First-principles data

amorphous Al32B31Si25Zr12 oxide
functional: r2SCAN+rVV10
remark: a learned potential made the glass
harmonic vibrational heat capacity per unit mass at 500 K: 0.927 kJ/(kg K)
harmonic vibrational heat capacity per unit mass at 600 K: 0.987 kJ/(kg K)